First-principles data

An O atom (bonded to 2 Ga and 1 Zn; 3.73 Å from the defect) at interstitial H (charge -1; as H on metal; nearest metals Ga at 1.8 Å, Zn at 1.8 Å, Zn at 2.0 Å, Ga at 2.7 Å and In at 3.5 Å) in amorphous InGaZnO4 quenched at 270 K/ps was studied in HSE06 on r2SCAN geometries (remark: such values missed their lab check; a learned potential made the glass; usually not the lowest form at this charge), where its electric quadrupole coupling constant C_Q of the O-17 nucleus equals 5.42 MHz.